[B1WC] SrSn2Br5Cl (Cm): calculated electronic band gap = 3.39 eV
[AM05] Li3Te2 (P4mm): calculated electronic band gap = 0.00 eV
[HSEsol] AuGaS2 (I-42d): calculated electronic band gap = 1.01 eV
[PBE0] Sc3AlN4 (Pm-3m): calculated electronic band gap = 2.13 eV